Formula; Symmetry; Case; Functional; net spin moment [μ_B/atom]
monoclinic CoCu; C2/m, No. 12; (100) facet, 10.1 Å film; DFT (PBEsol); 0.81
Co2Ni2Cu; -; (001) thin film, about 12 Å thick (on the ordered crystal's own axes), with Pt for the outermost Co; DFT (PBEsol); 0.58